Computed values

compound & symmetry & system & theory & remark & result \\
\hline
Ti2AlN & P63/mmc & MAX-phase structure, in tension along [2-1-10], other stresses relaxed & r2SCAN meta-GGA & past the first instability in r2SCAN & d_min(Al–Al) at peak stress (neighbor pairs of the unstrained lattice) 3.1 angstrom; longest Al–Al bond length at peak stress (bonds as defined in the unstrained crystal) 3.72 angstrom; smallest titanium–nitrogen separation at maximum stress between atoms that were neighbours at zero strain 1.97 angstrom; largest separation of initially neighbouring titanium and nitrogen atoms at the highest stress reached 2.31 angstrom; smallest titanium–aluminum separation at maximum stress between atoms that were neighbours at zero strain 2.87 angstrom; largest separation of initially neighbouring titanium and aluminum atoms at the highest stress reached 2.89 angstrom \\
PtAl2 & Fm-3m & fluorite-type structure, in tension along [210], other stresses relaxed & r2SCAN meta-GGA & past the first instability in r2SCAN & d_min(Al–Al) at peak stress (neighbor pairs of the unstrained lattice) 2.66 angstrom; longest Al–Al bond length at peak stress (bonds as defined in the unstrained crystal) 3.89 angstrom; smallest platinum–aluminum separation at maximum stress between atoms that were neighbours at zero strain 2.56 angstrom; largest separation of initially neighbouring platinum and aluminum atoms at the highest stress reached 2.92 angstrom \\